We ran r²SCAN+U on alpha-iron(II) sulfate (Cmcm) and found that its magnetization M is 0.0 μ_B/atom.
We ran r²SCAN on N2 Si1 Ti4 (P6<sub>3</sub>/mmc) and found that its magnetization M is 0.0 μ_B/atom.
When Cu2 Ga2 Sr1 (I4/mmm) is calculated with r²SCAN, the magnetization M is 0.0 μ_B/atom.
When Cu3 Ti2 (I4/mmm) is calculated with r²SCAN (remark: the magnetic order is undecided), the magnetization M is 0.0 μ_B/atom.
We ran r²SCAN on orthorhombic perovskite sodium antimonate and found that its magnetization M is 0.0 μ_B/atom.
We ran r²SCAN0 on Hf7TaO16 (P1) (remark: the magnetic order is undecided) and found that its magnetization M is 0.0 μ_B/atom.
We ran r²SCAN on Ba1 In2 Pd1 Sn1 (I4mm) and found that its magnetization M is 0.0 μ_B/atom.
When Cd1 Cu2 S2 Se2 Sn1 (C2) is calculated with r²SCAN, the magnetization M is 0.0 μ_B/atom.
When Sb2 Sc7 Te2 (Imm2) is calculated with r²SCAN, the magnetization M is 0.0 μ_B/atom.
We ran HSE06 on Ca1 Fe1 La1 O6 Sn1 (Pc) and found that its magnetization M is 0.0 μ_B/atom.
When Cl4 Gd2 S1 (C2/c) is calculated with r²SCAN (remark: the magnetic order is undecided), the magnetization M is 0.0 μ_B/atom.
When N1 Ti3 Zr1 (Pm-3m) is calculated with r²SCAN, the magnetization M is 0.0 μ_B/atom.
When Sc<sub>2</sub>Te<sub>3</sub> (scandium(III) telluride) (Fddd) is calculated with r²SCAN, the magnetization M is 0.0 μ_B/atom.
When O3 Ti1 V1 (R-3) is calculated with r²SCAN+U, the magnetization M is 0.0 μ_B/atom.
When Mg31TlGe16 (I-43m) is calculated with r²SCAN, the magnetization M is 0.0 μ_B/atom.
When Ac1 Ni1 Sn1 (P2<sub>1</sub>/c) is calculated with r²SCAN, the magnetization M is 0.0 μ_B/atom.
We ran r²SCAN on Tc3Al2Si4 (C2) and found that its magnetization M is 0.0 μ_B/atom.
We ran r²SCAN on Ir1 La3 Pt1 (R3) and found that its magnetization M is 0.0 μ_B/atom.
When La2InTe (R-3m) is calculated with r²SCAN+rVV10, the magnetization M is 0.0 μ_B/atom.
We ran r²SCAN on Be1 Hf1 Si1 (P6<sub>3</sub>/mmc) and found that its magnetization M is 0.0 μ_B/atom.
When C2 Ni1 Sc1 (P4/nmm) is calculated with r²SCAN, the magnetization M is 0.0 μ_B/atom.
We ran r²SCAN+rVV10 on Ag2 Cd1 S1 Se3 Sn1 (Pc) and found that its magnetization M is 0.0 μ_B/atom.
When Mo7 S16 V1 (P-6m2) is calculated with r²SCAN+rVV10, the magnetization M is 0.0 μ_B/atom.
We ran r²SCAN+U on Cr1 Mg1 O4 V1 (Imma) and found that its magnetization M is 0.1 μ_B/atom.
We ran r²SCAN+rVV10 on As7 Bi8 Mo1 S24 (P1) and found that its magnetization M is 0.0 μ_B/atom.
When Rb8Li8Mg7NiO16 (Cm) is calculated with r²SCAN (remark: the magnetic order is undecided), the magnetization M is 0.1 μ_B/atom.
We ran r²SCAN on Be2 Ga1 Ru2 (P4/mbm) and found that its magnetization M is 0.0 μ_B/atom.
We ran r²SCAN+U on Cr1 F4 Rb1 (P4/mbm) and found that its magnetization M is 0.0 μ_B/atom.
We ran r²SCAN on NdTe (neodymium monotelluride) (Fm-3m) (remark: 4f moments left out) and found that its magnetization M is 0.0 μ_B/atom.
We ran r²SCANh on In5 Lu6 O18 Rh1 (Cm) (remark: the magnetic order is undecided) and found that its magnetization M is 0.1 μ_B/atom.
When Au4Al (I4/m) is calculated with r²SCAN, the magnetization M is 0.0 μ_B/atom.
We ran r²SCAN on Au3 Bi4 Tm3 (I-43d) (remark: 4f moments left out) and found that its magnetization M is 0.0 μ_B/atom.